DFT results

* LuTe₃ [Cmcm]: r²SCAN+rVV10 ΔEf -0.9 eV/atom